Crystal, System, Functional, Remark, ⁶⁷Zn quadrupolar coupling constant C_Q [MHz]
amorphous InGaZnO4 cooled from the melt at 3 K/ps, "Zn atom (bonded to 4 O at 1.94 to 2.01 Å), quenched structure 3, no defects", HSE06 on r2SCAN geometries, such values missed their lab check; a learned potential made the glass, 16.0